Calculated properties

| Formula | Symmetry | System | Method | Remark | Formation energy E_f [eV] |
|---|---|---|---|---|---|
| trigonal Bi₂Sb₄Te₉ | P3m1 | neutral vacancy on the Te sublattice (V_Te) (site 3 of 9), 45-atom cell, from the pure elements | HSE06+D3(BJ) | doubtful: it includes the strain energy of another functional's geometry | 2.15 |
| orthorhombic Fe₃Co₇Pd₂ | Pmmm | neutral interstitial H atom (Hᵢ), 36-atom cell, from the pure elements | DFT-r2SCAN | - | 0.26 |
| orthorhombic TaRuPtPd | Pmmm | neutral Ru-on-Ta antisite (Ru_Ta), 32-atom cell, from the pure elements | DFT-r2SCAN | - | 3.57 |
| hexagonal YNi₂Al₃ | P6/mmm | neutral vacancy on the Y sublattice (V_Y) (18-fold site), 36-atom cell, from the pure elements | PET-OMAD-S (machine-learned potential) | - | 3.83 |
| tetragonal La₂NiAu₃Ge₄ | P-4m2 | neutral vacancy on the Ge sublattice (V_Ge) (site 1 of 3), 30-atom cell, from the pure elements | GAM | doubtful: it includes the strain energy of another functional's geometry | 0.06 |
| Ta3Nb3W2C4 | P3m1 | neutral Ta vacancy (site 2 of 3), 48-atom cell, from the pure elements | r2SCAN+SOC | doubtful: it includes the strain energy of another functional's geometry | 4.52 |
| monoclinic FeCoNiB₃ | Cm | neutral vacancy on the B sublattice (V_B) (site 4 of 6), 36-atom cell, from the pure elements | SevenNet-l3i5 (machine-learned potential) | - | 0.75 |
| orthorhombic YbNiC₂ | Amm2 | neutral vacancy on the Yb sublattice (V_Yb), 32-atom cell, from the pure elements | DFT (LDA) | doubtful: it includes the strain energy of another functional's geometry | 4.61 |
| orthorhombic TiTaMo₄ | Cmmm | neutral vacancy on the Ti sublattice (V_Ti), 36-atom cell, from the pure elements | DFT-HSE06 | doubtful: it includes the strain energy of another functional's geometry | 5.09 |
| monoclinic Al₈PAs₅Sb₂ | Cm | neutral vacancy on the As sublattice (V_As) (site 4 of 5), 32-atom cell, from the pure elements | DFT-r2SCAN | - | 4.19 |
| Hf2Pt2InBi | I-42d | neutral Bi-on-Hf antisite, 24-atom cell, from the pure elements | DFT-HSE06 | doubtful: it includes the strain energy of another functional's geometry | 2.79 |
| orthorhombic KNaPdS₂ | Cmc2₁ | neutral native K interstitial (Kᵢ), 50-atom cell, from the pure elements | DFT-r2SCAN | - | 0.67 |